According to r²SCAN, yttrium hafnium oxide (Y₂HfO₅) (P-1) has a computed smallest valence-to-conduction band separation at the same k-point of 4.02 eV.